First-principles data

When skutterudite IrSb₃ is calculated with DFT-PBE, the lattice parameter a is 9.396 Å. Measurements on IrSb3 (Im-3) find a = 9.253 Å (skutterudite, 298 K). When D024 ZrPd₃ is calculated with optB88-vdW, the lattice parameter a is 5.678 Å and the c-axis length is 9.332 Å. Measurements on ZrPd3 (P63/mmc) find a = 5.61 Å (hP16).